Computed values

At the PBE+D3(BJ) level, a sheet of Sb2Se3 in Pnma, orthorhombic (thickness of 2 layers) shows an E_vac − E_CBM of 4.21 eV. Experiment gives Sb2Se3 (Pnma) an electron affinity of 4.15 eV.

According to DFT (PBE), the neutral V_In defect (site 2 of 4) in ordered In0.8Ga0.2P in Cm, monoclinic (supercell of 30 atoms) has a computed HOMO-LUMO energy gap ΔEHL of 0.000 eV.

According to r2SCAN meta-GGA, the neutral As_i defect in NaCl-type ScAs (supercell of 32 atoms) has a D(E) averaged from about 0.4 eV below to about 0.4 eV above EF of 0.281 states/eV per atom.

According to MS2, the (100) face of Rb5Sr2Bi3 in I4/mmm, tetragonal (5.9 Å thin film) (remark: doubtful: it includes the strain energy of another functional's geometry) has a surface energy of 0.24 J m-2.

At the DFT-LDA level, the (100) face of Zr4PtZn in C2/m, monoclinic (16.1 Å thin film) (remark: doubtful: the cell's symmetry or starting geometry may have kept it from a lower structure) shows a D(E) averaged from about 0.2 eV below to about 0.2 eV above EF of 1.090 states/eV per atom.

At the AM05 level, the Zn_Ga defect in ordered In0.5Ga0.5N in P3m1, trigonal (site fraction 1/9) (remark: doubtful: it includes the strain energy of another functional's geometry) shows a substitution energy E_sub of 2.02 eV.

According to PET-OMat-S (machine-learned potential), Li4Cu2AgAl in R-3m has a formation enthalpy of -0.08 eV per atom.

According to PET-MAD-S 1.6 (machine-learned potential), the neutral V_Ir defect (site 3 of 3) in IrPtSi2 in Cm, monoclinic (32-atom cell, μi = μi(pure element)) has an E_form of 2.54 eV.